| crystal | symmetry | functional | density of states within about 0.2 eV of the Fermi level [states/eV per atom] | elastic constant C11 [GPa] | elastic constant C12 [GPa] | elastic constant C13 [GPa] | elastic constant C33 [GPa] | elastic constant C44 [GPa] |
|---|---|---|---|---|---|---|---|---|
| Mn5Ni | P-62m, No. 189 | HSE06 hybrid DFT | 0.825 | 358.4 | 359.2 | 221.8 | 545.9 | 101.4 |